DFT results

unimolecular decomposition ReO(NH2)⁻ → O⁻ + Re(NH2) in vacuum; ωB97M-V//ωB97X-D3(BJ) (remark: not checked against measurements; a ground state's spin is unsure); ΔE_diss(0 K) 6.54 eV
complexation equilibrium [Ga(H3SiO4)(H2O)5]²⁺ + H3SiO4⁻ ⇌ [Ga(H3SiO4)2(H2O)4]⁺ + H2O in water, ligand, in any protonation state: silicate; PBE0-D3(BJ)/SMD//B3LYP-D4 with 12 explicit outer waters (remark: the same calculation in ωB97M-V/SMD missed its lab check; the method's mean absolute error on like measurements is 2.2 log units); log10 of the complex formation constant at 25 °C 5.0
bare monoclinic-phase HfO2 (-111) substrate, surface O atom (bonded to 3 Hf, and to Zr of the adsorbate; 0.4 Å below the adsorbate-free surface's top heavy atom) beside intact adsorbed ZrCl4, at a coverage of 0.76/nm²; r2SCAN+rVV10 (remark: partly dissociated, with a bond stretched by over 18%); min. O-Hf bond distance 2.11 Å; longest O–Hf bond length 2.55 Å; surface–adsorbate O–Zr bond length 2.11 Å
otherwise H-covered 4H-SiC(000-1), reaction SiCl2(g) + CH3* → CH2(SiHCl2)* (insertion in a surface bond) at a surface C atom, a neighbouring C bears H, 0.98 nm² cell; ωB97M-V//r2SCAN+rVV10 with a CCSD(T) cluster correction (remark: not checked against measurements); reactant adsorption energy (negative if bound) -0.28 eV; energy change on going from the separated reactants to the product -1.56 eV
CCHCH(O)CCC adsorbed on Ru(10-11); rev-vdW-DF2; net Bader charge of the adsorbate -1.76 e; ΔΦ_ads at an area of 0.93 nm² per adsorbate -0.33 eV; highest unscaled harmonic adsorbate frequency ω_max 3057 cm^-1
gaseous SiF2ClBr, name: bromochlorodifluorosilane; binary-encounter-Bethe (BEB) theory on Hartree-Fock orbitals with an ωB97M-V threshold (remark: not checked against measurements); k_iz (Maxwellian, T_e = 2 eV) 1.1e-16 m³/s; k_iz (Maxwellian, T_e = 3 eV) 1.2e-15 m³/s; k_iz (Maxwellian, T_e = 5 eV) 9.7e-15 m³/s; k_iz (Maxwellian, T_e = 10 eV) 6e-14 m³/s
GaN with dual cation substitution by Zn (8.33%) and Ta (4.17%) in the layered-hexagonal (h-BN-type) phase, layers held planar, 0 GPa, Ga42Zn4Ta2N48 quasirandom supercell, single configuration; r2SCAN+rVV10; effective coordination number of gallium 3.5; average first-shell bond length of Ga 1.938 Å; effective coordination number of zinc 3.3; average first-shell bond length of Zn 1.991 Å; effective coordination number of tantalum 4.2; average first-shell bond length of Ta 1.982 Å
gaseous SnH3(OSiMe3)⁻, doublet, anion of: trihydrido(trimethylsiloxo)tin; ωB97X-D3(BJ); widest H–Sn–O angle 164 degrees
a-InGaZnO (In:Ga:Zn = 1:1:2), In atom (neighbours O at 2.13, 2.16, 2.18 and 2.24 Å; nearest metal Zn at 3.23 Å; 1.96 Å from the defect) with the most spin in its sphere at an O vacancy (charge +1; the missing O was bonded to 2 In and 2 Zn; nearest metals Zn at 1.9 Å, In at 2.0 Å, In at 2.5 Å, Zn at 3.0 Å and Ga at 3.4 Å); r2SCAN (remark: a learned potential made the glass; this form is never the stable one in HSE06); s-orbital spin population in the atom's PAW sphere 0.099 electrons; p-electron spin moment of the atom within its PAW sphere 0.075 electrons; spin-up minus spin-down d occupation in the atom's PAW sphere 0.009 electrons
bare (110) face of tungsten, reaction [C5H14NSi]* + Mo(NtBu)2(NMe2)2 → NMe2* + [C5H14NSi]Mo(NtBu)2(NMe2)* (Mo(NtBu)2(NMe2)2 = bis(tert-butylimido)bis(dimethylamido)molybdenum) at a full inhibitor layer of (dimethylamino)trimethylsilane (bound by SiMe3(NMe2) → SiC5H14N* + ½ H2; 2.0 per nm²), surface cell area 1.48 nm², p = 10 Pa; transition-state theory on r2SCAN+rVV10 (remark: not checked against measurements; with estimated vibrations); Arrhenius parameter E_a for the rate constant from the adsorbed state at 250 °C 2.05 eV; log10 A (s⁻¹), reaction from the adsorbed state, 250 °C 9.3; log k (base 10, k in s⁻¹) for the surface reaction from the adsorbed state at 250 °C -10.5; log10 of the reverse rate constant in s⁻¹ at 250 °C -0.6; log10 of the one-way (forward) rate per site in s⁻¹ at 250 °C, with no reverse reaction -20.5
gas-phase reaction InH2(OiPr) → InH2(OH) + propene; transition-state theory on r2SCAN-D4//PBE0-D3(BJ) (remark: not checked against measurements); log10 of the high-pressure-limit unimolecular rate constant k∞ in s⁻¹ at 200 °C -12.5; log10 of the high-pressure-limit unimolecular rate constant k∞ in s⁻¹ at 300 °C -7.9; log10 of the high-pressure-limit unimolecular rate constant k∞ in s⁻¹ at 400 °C -4.6
SiGe (F-43m) with Ga on 3.12% of the Ge sites (7.3×10²⁰ cm⁻³), ordered alloy, periodic array of neutral dopants, at the undoped r2SCAN lattice, no spin-orbit coupling; r2SCAN (remark: not checked against measurements); doped-to-undoped band velocity ratio at the Fermi surface, corrected for supercell band folding 1; unfolded spectral weight at the Fermi wave vector k_F 94 %; Ga character of the band at the Fermi surface 4.3 %; projection of the pristine host band onto the atom the dopant replaces, at the Fermi surface 1.9 %
Si(100)-(2×1) with one Si–OH and one Si–H per dimer and all Si–OH sites along the same edge of the row, reaction O-H* + MoO2Cl2 → O-MoOCl2(OH)*, slab cell with a surface area of 1.18 nm²; rev-vdW-DF2//r2SCAN+rVV10 (remark: r2SCAN+rVV10 missed its lab check on barriers; a higher saddle may lie on the way; an unconfirmed saddle); activation energy from the adsorbed state 1.03 eV; E_TS relative to the separated reactants 0.20 eV
amorphous Nb2O5, one He atom, at one cell's lowest site, centred 2.78 Å from the nearest atom of the undisturbed glass, closest contact He to O 2.81 Å; PBE0-D3(BJ) on r2SCAN+rVV10 geometries (remark: not checked against measurements; a learned potential made the glass); solution energy (relative to the free gas, negative if bound) -0.02 eV
[In(C5H7NO4)(H2O)3]+ in water, octahedral, singlet, ligand bound by 1 amine N and 2 carboxyl O; ligand, in any protonation state: L-glutamate; ωB97M-V/SMD//B3LYP-D4 with 12 explicit outer waters; Σq_IAO(outer H2O) 0.37 e
low-density amorphous InGaZnO4 (4.75 g/cm³), O atom (bonded to 2 In and 2 Zn; 3.17 Å from the defect) at an O vacancy holding one H (charge +1; as H on metal; the missing O was bonded to 1 In, 1 Ga and 1 Zn; nearest metals In at 2.0 Å, Zn at 2.0 Å, Ga at 3.4 Å, In at 3.6 Å and Zn at 4.1 Å); r2SCAN (remark: not checked against measurements; a learned potential made the glass; without the cell's charged background, about 0.2 eV higher per unit of positive charge; with the core hole its sign may differ); initial-state O 1s core-level binding energy shift relative to the O average in the defect-free film 0.30 eV; O 1s BE shift (initial state only, same atom, defective minus pristine) 0.02 eV
near-interfacial V_O in an amorphous Al2O3/In3GaZn2O8 bilayer, both layers amorphous, at a depth of 2.0 Å in amorphous Al2O3 from interface 1, with 2 Al and 1 In nearest neighbors; HISS (remark: one site in one model; a nearby site is lower; a lower state of another sort isn't counted; includes a wider rearrangement of the stack; not converged with the cell's size; a lower structure may be missing; the same calculation in HSE06 missed its lab check); Hubbard U of the defect level, U_eff, with q = +1 as the middle charge state -1.15 eV
the first intermediate in the aqueous cleavage of the Si-N bond of Si(NHSiH3)3-NH2 (a cluster model of silicon nitride) by water (helped by H2SO4), 3 further explicit waters, etchant at 1 mol/L, its parts already together, associative path; at this point: adduct; B3LYP-D4/C-PCM; length of the Si–N bond to the leaving group 1.990 Å; length of the new Si-O bond 1.942 Å; ∠(new bond, bond to LG) 177 degrees
cubic yttrium(III) oxide, Y-site vacancy (V_Y), charge +2, spin 3/2, on the Y site with 6 O at a mean 2.28 Å, about C2 symmetry, nucleus: O with 3 Y at 2.17 to 2.23 Å, 3.13 Å from the atom with the most spin, mean of 2 alike; HSE06 (remark: the state is in doubt; the ground state is unsure); atomic p spin population ρ_p (PAW sphere) 0.049 electrons
TiF4 on hydroxylated α-cristobalite SiO2(101) with 4.9 Q3 silanols per nm², molecular adsorbate, areal density 0.61 nm⁻²; rev-vdW-DF2//r2SCAN+rVV10 (remark: the same calculation in r2SCAN+rVV10 missed its lab check); E_ads (negative for stable adsorption) -0.76 eV
monoclinic zirconium oxide in P21/c, N replacing O (N_O), charge +2, spin 1/2, on the O site with 3 Zr at a mean 2.09 Å, about C1 symmetry, nucleus: Zr with 7 O at 2.03 to 2.29 Å, 3.12 Å from the atom with the most spin; DD-PBE0 on HSE06 geometries (remark: the isotropic part is numerically unsure by about 3 MHz; the isotropic part lacks core polarization); ⁹¹Zr isotropic hyperfine coupling constant -18.1 MHz
bare NiSi(010), in the setting Pnma, whose b is the shortest axis versus amorphous SiO2 with 4.1 OH per nm², initial uptake of HfCl4 with no inhibitor, p_precursor = 10 Pa; transition-state theory on r2SCAN+rVV10 (no better than guessing on published processes) (remark: this method missed its lab check on sticking probabilities; first steps on ideal surfaces, not a film's selectivity; one patch of a glass that a learned potential made; the slab has a lower form; this approach missed its lab check on selectivity; uptake on NiSi(010) may be too high); log10(rate on NiSi(010) / rate on SiO2) at 150 °C 0.0; log10(rate on NiSi(010) / rate on SiO2) at 250 °C 0.0
bare Co(0001), F atom (in F5Mo; bonded to Mo, and to Co of the surface; F-Mo 1.94 Å, F-surface Co 2.10 Å; one of 2 alike) of reacted MoF6 (split into F5Mo (on Co) and F (on Co)), coverage 1.19 per nm²; RPBE ΔSCF on r2SCAN+rVV10 geometries (remark: its lab check passed, but had no case like this; other products may be lower); binding energy E_b of the fluorine 1s level with respect to the Fermi energy after calibration to one experimental line 684.10 eV
unimolecular decomposition BBr3(CO)⁻ → Br⁻ + BBr2(CO) in vacuum; ωB97M-V//ωB97X-D3(BJ) (remark: not checked against measurements); ΔE_diss(0 K) 1.28 eV
a-InGaZnO (In:Ga:Zn = 1:1:4), O atom (bonded to 1 In and 3 Zn; 3.58 Å from the defect) at interstitial H (charge +1; as a hydroxyl; nearest metals Zn at 2.4 Å, Zn at 2.4 Å, Zn at 2.5 Å, Zn at 2.7 Å and Zn at 2.8 Å); r2SCAN (remark: not checked against measurements; a learned potential made the glass; without the cell's charged background, about 0.2 eV higher per unit of positive charge; with the core hole its sign may differ); initial-state O 1s core-level binding energy shift relative to the O average in the defect-free film -0.36 eV; O 1s BE shift (initial state only, same atom, defective minus pristine) -0.06 eV
amorphous GaZnO_x (Ga/Zn = 5/1), O atom (bonded to 1 Ga and 2 Zn; 3.15 Å from the defect) at an O vacancy holding two H (charge 0; as two H on metals; the missing O was bonded to 3 Ga; nearest metals Ga at 1.6 Å, Ga at 2.0 Å, Ga at 2.1 Å, Ga at 3.5 Å and Ga at 3.5 Å); r2SCAN (remark: such values missed their lab check; a learned potential made the glass); C_Q (e²qQ/h) of ¹⁷O 5.15 MHz; η_Q 0.67
Ga2O3 (amorphous), 13 non-hydroxyl O atoms (those within 4 Å of the defect) at interstitial H (charge -1; as a hydroxyl; nearest metals Ga at 2.0 Å, Ga at 2.5 Å, Ga at 2.5 Å, Ga at 3.1 Å and Ga at 3.7 Å); r2SCAN (remark: not checked against measurements; a learned potential made the glass; metals trap two of the electrons, and in HSE06 such forms are almost never as stable as charge +1; without the cell's charged background, about 0.2 eV higher per unit of positive charge); site-averaged initial-state O 1s CLBE shift relative to the same sites without the defect -0.24 eV
adsorbate-free Mo (110) facet, surface Mo atom (bonded to 10 Mo, and to O of the adsorbate; 0.1 Å above the adsorbate-free surface's top heavy atom; one of 2 alike) beside intact adsorbed CoCp(CO)2, at a coverage of 0.89/nm²; PBEsol ΔSCF on r2SCAN+rVV10 geometries (remark: its lab check passed, but had no case like this); binding energy E_b of the molybdenum 3d5/2 level with respect to the Fermi energy after calibration to one experimental line 227.85 eV; binding energy offset of the molybdenum 3d5/2 photoemission peak from the substrate's own peak -0.05 eV
gaseous HfCp(NH2)2, name: diamido(cyclopentadienyl)hafnium; binary-encounter-Bethe (BEB) theory on Hartree-Fock orbitals with an ωB97M-V threshold (remark: not checked against measurements; Hartree-Fock's electronic state may differ from DFT's); σ_ion (total, electron impact, 8 eV) 0.649 Å²; σ_ion (total, electron impact, 10 eV) 1.39 Å²; σ_ion (total, electron impact, 12 eV) 2.88 Å²; σ_ion (total, electron impact, 15 eV) 5.05 Å²; σ_ion (total, electron impact, 20 eV) 9.30 Å²; σ_ion (total, electron impact, 30 eV) 15.3 Å²
Si + Pb system (two neutral atoms in free space), lowest-energy state found, with respect to the isolated atoms; scalar-relativistic CCSD(T) (remark: not checked against measurements; lacks spin-orbit coupling, which matters here); interatomic potential energy U(r) at r = 1.6 Å 9.795 eV; interatomic potential energy U(r) at r = 1.8 Å 2.811 eV; interatomic potential energy U(r) at r = 2 Å -0.253 eV; interatomic potential energy U(r) at r = 2.2 Å -1.755 eV
a free-standing (100) film of 8 cation layers cut from tetragonal (P42/nmc) Hf0.5Zr0.5O2, indexed on a 3.6 × 3.6 × 5.2 Å cell, Hf and Zr in alternate planes, with 4 H2O taken up on each face per 37 Å² cell; r2SCAN on r2SCAN+rVV10 geometries (remark: the same calculation in r2SCAN+rVV10 missed its lab check); surface energy σ (mean of both faces, relative to the crystal and free H2O at 0 K) -0.52 J/m²
H-capped germanium (100)-(2×1) surface, one H on each atom of the dimers, reaction Ge2H6 → GeH2(GeH3)* + H*, slab cell with a surface area of 1.28 nm²; HSE06-D3(BJ)//r2SCAN+rVV10 (remark: r2SCAN+rVV10 missed its lab check on barriers); activation energy from the adsorbed state 2.02 eV; E_TS relative to the separated reactants 1.45 eV